Calculated properties

Formula	Symmetry	Functional	Result
HgIr$_2$S$_4$	Fd$\bar{3}$m	r²SCAN	formation energy -0.47 eV per atom
KTlMn$_2$Cl$_6$	C2/c	r2SCAN+U+rVV10	K 3p electron count per atom (filled states) 6.0; normalized first moment of the occupied K 3p projected density of states about the VBM -11.27 eV; Tl 6s electron count per atom (filled states) 2.0; normalized first moment of the occupied Tl 6s projected density of states about the VBM -2.78 eV; Tl 6p electron count per atom (filled states) 0.7; Mn 3d electron count per atom (filled states) 5.2
K$_2$EuI$_4$	Pbam	r2SCAN+rVV10	distance between the nearest europium and iodine atoms 3.20 Å; distance between the nearest potassium and iodine atoms 3.47 Å
C$_{11}$H$_{12}$NO$_5$P	P2$_1$	r2SCAN+rVV10	average QTAIM atomic volume of C 8.3 Å3; average QTAIM atomic volume of H 6.2 Å3; average QTAIM atomic volume of P 14.4 Å3; average QTAIM atomic volume of O 15.3 Å3; average QTAIM atomic volume of N 15.3 Å3